Computed values

When Cl_i defect in amorphous In-Zn oxide, cation ratio In:Zn = 2:1 (charge -1, as a chloride ion, with Cl bonded to Zn at 2.23 Å, In at 2.79 Å) is calculated with DFT (r2SCAN) (remark: a learned potential made the glass), the harmonic wavenumber of the highest localised defect vibration (host immobilised) is 269 1/cm and the Bader partial charge on that chlorine is -0.68 e.
We ran DFT (r2SCAN) on nitrogen substituting for oxygen in amorphous indium gallium oxide with In:Ga = 1:5 (charge -1, as a nitride ion, with N bonded to Ga at 1.88 Å, Ga at 1.97 Å, Ga at 1.99 Å, Ga at 2.03 Å) (remark: a learned potential made the glass) and found that its harmonic wavenumber of the highest localised defect vibration (host immobilised) is 704 1/cm and its Bader partial charge on that nitrogen is -1.60 e.
When O_i in amorphous InGaZnO4 (charge -2, as an oxide ion, with O bonded to Zn at 1.91 Å, Zn at 1.95 Å, In at 2.12 Å) is calculated with DFT (r2SCAN) (remark: a learned potential made the glass), the harmonic wavenumber of the highest localised defect vibration (host immobilised) is 579 1/cm and the Bader partial charge on that oxygen is -1.27 e.
When one H₂O added to a-In-Zn-O (In:Zn = 1:3), either as a molecule or as 2 OH (charge 0, as two hydroxyls, with O bonded to Zn at 2.00 Å, In at 2.14 Å, Zn at 2.15 Å, and O bonded to Zn at 1.94 Å, Zn at 2.02 Å, Zn at 2.10 Å) is calculated with DFT (r2SCAN) (remark: a learned potential made the glass), the harmonic wavenumber of the highest localised defect vibration (host immobilised) is 2910 1/cm and the ⟨q_Bader⟩ of those O atoms is -1.29 e.
When F_i defect in amorphous In-Ga oxide, cation ratio In:Ga = 1:2 (fluoride-type F with bonds of 1.98 Å to Ga and of 2.17 and 2.29 Å to In, defect in the -1 state) is calculated with DFT (r2SCAN) (remark: a learned potential made the glass), the harmonic wavenumber of the highest localised defect vibration (host immobilised) is 440 1/cm and the Bader partial charge on that fluorine is -0.80 e.
When a-In-Ga-Zn-O (In:Ga:Zn = 2:2:1) containing an Cl_i defect (charge -1, as a chloride ion, with Cl bonded to In at 2.54 Å) is calculated with DFT (r2SCAN) (remark: a learned potential made the glass), the harmonic wavenumber of the highest localised defect vibration (host immobilised) is 224 1/cm and the Bader partial charge on that chlorine is -0.68 e.